## BaSr4InAl5 (P-6m2), Sn substituting for Al (3-fold site), 1 in 20
optB86b-vdW results
remark: doubtful: it includes the strain energy of another functional's geometry
substitution energy: -0.81 eV

## Al3B2As5 (I-4m2), point defect Ge_B, sublattice concentration 1/10
DFT (PBEsol) results
substitution energy: -0.20 eV

## ε-dititanium nitride (P42/mnm), point defect Ta_Ti, sublattice concentration 1/16
hybrid DFT (HSE06) results
substitution energy: 0.64 eV

## CoNiSi (Pnma), Mo substituting for Co, 1 in 8
DFT (PBEsol) results
substitution energy: 1.13 eV

## Ag2SiS3 (Cmc21), point defect Ga_Si, sublattice concentration 1/6
r2SCAN+rVV10 results
substitution energy: 0.46 eV

## LiNbO2 (P63/mmc), Fe substituting for Nb, 1 in 8
DFT (PBEsol) results
substitution energy: 3.48 eV

## TaMoN (P4/nmm), Pt substituting for Mo, 1 in 8
DFT (r2SCAN) results
substitution energy: 0.97 eV

## Ga8Te3S5 (P1), point defect P_S (site 4 of 5), sublattice concentration 1/10
PBEsol+D3 results
remark: doubtful: it includes the strain energy of another functional's geometry
substitution energy: 1.37 eV

## In4NP2As (P1), point defect Ru_In (site 3 of 4), sublattice concentration 1/16
r2SCAN+rVV10 results
substitution energy: 2.32 eV

## SrPdAgSi2 (I-4m2), La substituting for Sr, 1 in 5
DFT (PBEsol) results
substitution energy: -0.94 eV

## gupeiite (triiron silicide), point defect Pt_Si, sublattice concentration 1/8
DFT (r2SCAN) results
substitution energy: 0.67 eV

## indium orthoniobate (P2/c), point defect Ir_Nb, sublattice concentration 1/4
DFT (PBEsol) results
substitution energy: 7.94 eV

## Ag3NO3Se (R3c), Ca substituting for Ag, 1 in 12
DFT (PBEsol) results
substitution energy: -4.59 eV

## TiCu4ZnAl2 (P4/mmm), point defect Au_Zn, sublattice concentration 1/4
DFT (r2SCAN) results
substitution energy: 0.20 eV

## Mg7In2Ga2 (C2/m), point defect Tl_In, sublattice concentration 1/6
DFT (r2SCAN) results
substitution energy: 0.23 eV

## WMoS3Se (Pmc21), point defect Br_S (site 3 of 3), sublattice concentration 1/12
r2SCAN-L results
remark: doubtful: it includes the strain energy of another functional's geometry
substitution energy: 1.59 eV

## AlB2P3 (P63mc), point defect Ge_B (site 2 of 2), sublattice concentration 1/16
PET-MAD-S 1.6 (machine-learned potential) results
substitution energy: 0.86 eV

## Pd3Ge4 (R-3m), point defect Cd_Pd (next to 7 Ge and 1 Pd), sublattice concentration 1/12
DFT (r2SCAN) results
substitution energy: 1.70 eV

## HfMoAs (P31m), point defect Ge_As (9-fold site), sublattice concentration 1/9
PET-MAD-S 1.6 (machine-learned potential) results
substitution energy: 0.52 eV

## zinc-blende CdS (F-43m), Si substituting for Cd, 1 in 16
hybrid DFT (HSE06) results
remark: doubtful: it includes the strain energy of another functional's geometry
substitution energy: 2.84 eV

## Pd20Te7 (R-3), Mo substituting for Pd (site 1 of 4), 1 in 20
r2SCAN+SOC results
remark: doubtful: it includes the strain energy of another functional's geometry
substitution energy: 1.68 eV

## BaSr3Zr4O12 (Pm), point defect La_Zr (site 1 of 2), sublattice concentration 1/8
vdW-DF-C09 results
remark: doubtful: it includes the strain energy of another functional's geometry
substitution energy: 4.42 eV

## In2AlN3 (P63mc), point defect Ge_Al, sublattice concentration 1/8
optB88-vdW results
remark: doubtful: it includes the strain energy of another functional's geometry
substitution energy: 3.10 eV

## cadmium diarsenide (I4122), point defect Mn_Cd, sublattice concentration 1/16
SevenNet-l3i5+D3(BJ) (machine-learned potential) results
substitution energy: 0.57 eV

## Mn7Co (Fm-3m), point defect Cu_Co, sublattice concentration 1/4
PET-OMat-S (machine-learned potential) results
substitution energy: 0.92 eV

## NaY2AgSe4 (P2/m), point defect Cd_Ag, sublattice concentration 1/4
DFT (PBEsol) results
substitution energy: 0.08 eV

## Cu9Al2Ge (P4/mmm), Sb substituting for Ge, 1 in 4
PET-OMAD-S (machine-learned potential) results
substitution energy: 0.54 eV

## Pt2AgSe4 (P2/m), point defect P_Se (next to 1 Ag and 3 Pt), sublattice concentration 1/16
MACE-MPA-0 (machine-learned potential) results
substitution energy: 0.02 eV

## BeCdSi2As4 (I-4), Au substituting for Cd, 1 in 4
r2SCAN+D3(BJ)+SOC results
substitution energy: 0.92 eV

## YBiO3 (C2/c), Pb substituting for Bi, 1 in 8
PET-OMat-S (machine-learned potential) results
substitution energy: 0.76 eV

## Mg3Cd2HgS6 (P3m1), point defect Au_Hg, sublattice concentration 1/4
PET-OMat-S (machine-learned potential) results
substitution energy: 0.81 eV

## CuIn (C2/m), point defect Pb_In (next to 6 Cu and 6 In), sublattice concentration 1/15
DFT (PBEsol) results
substitution energy: 0.84 eV